Computed values

Within HSE06 hybrid DFT, Ga on Sn's site next to Nb on Sn's site in rutile SnO2 in P42/mnm (charge +1, spin 1/2, about Cs symmetry, nucleus: Sn with 6 O at 2.06 to 2.07 Å, 4.67 Å from the atom with the most spin) (remark: the isotropic part lacks core polarization) is found to have an isotropic ¹¹⁹Sn hyperfine coupling constant A$_{iso}$ of 13.0 MHz and an anisotropic part (A∥ − a)/2 of the ¹¹⁹Sn hyperfine interaction of 0.37 MHz.